DFT results

| Crystal | Space group | Theory | Result |
|---|---|---|---|
| Cu2InGaTe2Se2 | C2 | r2SCAN+rVV10 | splitting of the top two valence bands 0.01 eV |
| CsTb2Ag3Se5 | Cmcm | r2SCAN+rVV10 | normalized first moment of the occupied Se 4p projected density of states about the VBM -2.59 eV |
| ThUO4 | R-3m | HSE06 | calculated E_g 2.6 eV |
| RbMgP | P4/nmm | r2SCAN+rVV10 | closest Mg–P contact distance 2.63 Å; closest Rb–P contact distance 3.49 Å |
| V4O5F7 | P1 | r2SCAN+U | m_e* 2.20 m₀ |
| B-type Ho2O3 | - | r2SCAN | per-atom electron population of the occupied Ho(5d) states 1.2; normalized first moment of the occupied Ho 5d projected density of states about the VBM -2.21 eV; per-atom electron population of the occupied O(2p) states 4.9; normalized first moment of the occupied O 2p projected density of states about the VBM -1.57 eV |
| C17H40N8O10 | C2 | r2SCAN+rVV10 shifted to the HSE06 gap | direct optical absorption onset E_onset at 1 μm⁻¹ 6.58 eV; calculated absorption onset relative to the band gap 0.29 eV; direct optical absorption onset E_onset at 10 μm⁻¹ 7.08 eV; direct-transition absorption coefficient α(589 nm) 0.00 per μm; photovoltaic efficiency limit of a 0.5 μm film from direct optical transitions 0.0 % |
| NaMnHfS4 | Cm | r2SCAN | magnitude of the Mn spin magnetic moment with spin-orbit coupling 3.76 Bohr magnetons; total spin moment M_spin with spin–orbit coupling (SOC) 4.00 μB per formula unit |
| KNiPaTe3 | P21/m | r2SCAN+rVV10 | net spin moment 0.0 Bohr magnetons per atom |
| BaBi5 | Cmmm | r2SCAN+rVV10 | position of the reflectivity dip 690 nm; R_min at the reflectivity dip 66 % |
| Sr2CmSbO6 | P21/c | r2SCAN | average net Bader charge per Sr atom 1.62 e; ⟨q_Bader⟩(Cm) 2.08 e; average net Bader charge per Sb atom 3.03 e; average net Bader charge per O atom -1.39 e |
| Pt6InAs | P4/mmm | r2SCAN | ħω_p 2.86 eV; root mean square (RMS) electron velocity on the Fermi surface 2.85 ×10⁵ m/s; λ × ρ_0 18.4 ×10⁻¹⁶ Ω m²; ħω_p,min 2.80 eV; largest intraband plasma frequency 2.90 eV; resistivity × MFP along the best axis 17.6 ×10⁻¹⁶ Ω m² |
| Fr2Be3S4 | Ibam | r2SCAN | mean Fr Bader volume 35.4 Å3; mean Be Bader volume 2.2 Å3; mean S Bader volume 31.5 Å3 |
| Y2RuSn2 | C2/m | r2SCAN | unscreened intraband plasma energy 2.74 eV; unscreened plasma energy (minimum over polarisation directions) 1.71 eV; first (lowest) plasmon energy 14.51 eV; solar absorptance α_s (opaque) 49 %; visible light transmittance of a 10 nm film 31 %; hyperbolic bandwidth 0.00 eV |
| RbLiSnCl4 | P21/m | r2SCAN+rVV10 | formation enthalpy -1.8 eV atom⁻¹ |
| Sc2Cu2Al | P4/mbm | r2SCAN | position of the reflectivity dip 630 nm; R_min at the reflectivity dip 51 % |